First-principles data

PbMoCl6 (lead molybdenum chloride) (space group C2) was studied in r2SCAN+U+rVV10, where its magnetic moment equals 0.25 μB per atom.

Within r2SCAN+rVV10, KGeCl3 (space group P212121) is found to have a magnetic moment of 0.00 μB per atom.

Fe7Ir8 (space group P-3m1) was studied in r2SCAN meta-GGA (remark: the magnetic order is undecided), where its magnetic moment equals 0.19 μB per atom.

Within r2SCAN meta-GGA, half-Heusler TiCoAs is found to have a magnetic moment of 0.00 μB per atom.

Within r2SCAN meta-GGA, K2BaSnTe4 (potassium barium tin telluride) (space group I-42m) is found to have a magnetic moment of 0.00 μB per atom.

intermetallic LuFe4Al8 (space group I4/mmm) was studied in r2SCAN meta-GGA, where its magnetic moment equals 0.52 μB per atom.

CsTlO2 (cesium thallium oxide) (space group P63/mmc) was studied in r2SCAN+rVV10, where its magnetic moment equals 0.00 μB per atom.

Within HSE06 hybrid DFT, TiSeS2 (space group P21/m) is found to have a magnetic moment of 0.00 μB per atom.

RuTeSe (space group Pmn21) was studied in r2SCAN+rVV10, where its magnetic moment equals 0.00 μB per atom.

Within r2SCAN meta-GGA, UIrPtSi2 (uranium iridium platinum silicide) (space group P4/nmm) is found to have a magnetic moment of 0.00 μB per atom.

Within rev-vdW-DF2, CuTaS3 (copper tantalum sulfide) (space group Cmcm) is found to have a magnetic moment of 0.00 μB per atom.

Within DFT (PBE), delafossite CuTaN2 is found to have a magnetic moment of 0.00 μB per atom.